Calculated properties

According to PBEsol, Ga2O3 (R-3) has an energy difference ΔE with respect to the C2/m phase of 72.23 meV per atom.